Simulation summary

the second transition state in the aqueous cleavage of the Si-N bond of SiF3-NHSi(NH2)3 (a cluster model of silicon nitride) by water (helped by H3PO4), 3 further explicit waters, etchant at 1 mol/L, associative path; at this point: H transfer / ωB97M-V/SMD//B3LYP-D4 / Si-N Wiberg bond order (bond to the leaving group) 0.73 / intrinsic atomic orbital charge on the central Si 1.98 e / intrinsic atomic orbital charge on the leaving N -1.20 e
intermediate formed in water when OH⁻ cleaves the Si-N bond of SiF₃-N(SiH₃)₂ (cluster model of Si3N4), 2 further explicit waters, etchant at 1 mol/L, associative path; at this point: adduct / ωB97M-V/SMD//B3LYP-D4 / Si-N Wiberg bond order (bond to the leaving group) 0.70 / intrinsic atomic orbital charge on the central Si 1.94 e / intrinsic atomic orbital charge on the leaving N -1.33 e / Si-O Wiberg bond order (new bond) 0.75
second transition state in the aqueous cleavage of the Si-N bond of Si(CH3)2(NH2)-NHSiH3 (a cluster model of SiCN) by HO2⁻ (keeping its O-O bond), 3 further explicit waters, etchant at 1 mol/L, associative path; at this point: Si-N breaks and H transfer / ωB97M-V/SMD//B3LYP-D4 / Si-N Wiberg bond order (bond to the leaving group) 0.43 / intrinsic atomic orbital charge on the central Si 1.55 e / intrinsic atomic orbital charge on the leaving N -1.03 e
first Si-N hydrolysis intermediate (silicon nitride cluster model SiF₃-NHSiF₃, H₃PO₄-assisted, aqueous), 3 further explicit waters, etchant at 1 mol/L, associative path; at this point: adduct / ωB97M-V/SMD//B3LYP-D4 / Si-N Wiberg bond order (bond to the leaving group) 0.72 / intrinsic atomic orbital charge on the central Si 2.00 e / intrinsic atomic orbital charge on the leaving N -1.22 e / Si-O Wiberg bond order (new bond) 0.58